| compound | symmetry | theory | remark | ω_max(Γ) [1/cm] |
|---|---|---|---|---|
| intermetallic Ta3Nb2Au | P4/mmm | PBEsol | without LO-TO splitting | 222 |
| Ag2Cr2SiS6 | C2/m | PET-OMat-S (machine-learned potential) | not the ground state; without LO-TO splitting | 418 |
| intermetallic AuAgCu2 | Pmmm | PET-OMat-S (machine-learned potential) | without LO-TO splitting | 192 |
| intermetallic Co3Pt | I4/mmm | PBEsol | without LO-TO splitting | 255 |
| Hf2MnB2 (hafnium manganese boride) | P4/mbm | r2SCAN | without LO-TO splitting | 707 |
| GaNbO4 (gallium niobium oxide) | P2/c | PBEsol | without LO-TO splitting | 806 |
| Tl2ZnF4 (thallium zinc fluoride) | I4/mmm | PET-MAD-S 1.6 (machine-learned potential) | without LO-TO splitting | 383 |
| BaSrSi (barium strontium silicide) | Pnma | BLYP | without LO-TO splitting | 200 |